First-principles data

Ac2 O5 Ti1 (P21/c)
functional: DFT-r2SCAN
compression modulus: 99 GPa